Crystal	Space group	Case	Functional	Remark	Result
CuGa₂AsSe₂(100) surface	Cmc2₁	11.9 Å thick film	GGA-PBEsol	-	electron affinity 4.05 eV
6R-tantalum disulfide	R3m	Se substitutional on Ta (site 2 of 2), on 1 of 8 sublattice sites	rev-vdW-DF2	-	density of states within about 0.4 eV of the Fermi level 0.406 states/eV per atom
TaNbSi₃C₅	P3m1	neutral Ta antisite on the Nb site, 40-atom host supercell	HSE	-	density of states within about 0.4 eV of the Fermi level 0.235 states/eV per atom
Li2ScRhO4	P2/m	Cd substituting for Li (site 2 of 2), 1 in 8	GGA-PBEsol	-	substitution energy 3.88 eV
SrNiTeO₆(112̄0) surface	P312	7.5 Å thick film	HISS	doubtful: the cells may be in different spin or electronic states, so their differences needn't come from the stated change	ionization potential 8.22 eV
Sc2Te3	C2/m	-	LDA	-	density of states within about 0.2 eV of the Fermi level 0.069 states/eV per atom
TiNbW₄N₆	Pmm2	P substitutional on N (site 1 of 4), on 1 of 12 sublattice sites	HSE	-	substitution energy 2.03 eV
Ca₂Cu₂Ga	Immm	-	GGA-PBEsol	-	formation energy -0.28 eV/atom
Pd2GeO6	C2/m	-	rVV10	-	bulk modulus 79 GPa
Pd₃In₂S₂	R3̄m	N substitutional on S, on 1 of 8 sublattice sites	SG4	-	density of states within about 0.4 eV of the Fermi level 0.410 states/eV per atom
Mg₃SnSTe₃	Cm	-	optB86b-vdW	-	computed band gap 0.21 eV
Y₃PdCu₂	P4/mmm	neutral Y vacancy (next to 4 Cu and 4 Pd), 24-atom host supercell	rMS-RPBEl	-	density of states within about 0.4 eV of the Fermi level 0.713 states/eV per atom
Sc₅RhIn₄	P4/mmm	-	r²SCAN	-	largest spin moment on one atom 0.441 μB
Ca₂AgAl₇	P4̄m2	Cu substitutional on Ag, on 1 of 4 sublattice sites	SOGGA	doubtful: it includes the strain energy of another functional's geometry	substitution energy 0.19 eV
HfPdAgIn	F4̄3m	Zn substitutional on In, on 1 of 8 sublattice sites	r2SCAN+SOC	-	density of states within about 0.4 eV of the Fermi level 0.403 states/eV per atom
Cd₅ZnS₅Te	Cm	P substitutional on S (site 3 of 5), on 1 of 15 sublattice sites	r²SCAN	-	lattice constant a 15.60 Å; lattice constant b 4.077 Å; lattice constant c 10.07 Å; mean distance from the doped site to its 4 nearest neighbours 2.426 Å; change in volume per atom -0.010 %
MnFe₂Ni	P3m1	-	r²SCAN	-	magnetic moment 2.52 μB/atom
YScN2	I41/amd	(001) surface, 7.0 Å film	HISS	-	computed smallest direct gap 1.897 eV
CsCo₂P₂	I4/mmm	-	r²SCAN	-	volume 19.7 Å³/atom
Zr4GaC2	Cmcm	Ta substituting for Zr (4-fold site), 1 in 24	r²SCAN	-	substitution energy 1.06 eV
Sc₈As₃Te₄S	R3̄m	neutral As vacancy, 32-atom host supercell	r2SCAN+SOC	-	density of states within about 0.4 eV of the Fermi level 0.528 states/eV per atom
AcZnAsO	P4/nmm	-	HSEsol	-	computed band gap 1.09 eV
HfTi₄Mo₃Si₈	Pmm2	-	r2SCAN+D3(BJ)	-	density of states within about 0.4 eV of the Fermi level 0.515 states/eV per atom
ScAgPtO₄	Imma	neutral Ag vacancy, 28-atom supercell, referenced to the pure elements	AM05	doubtful: it includes the strain energy of another functional's geometry	formation energy 0.78 eV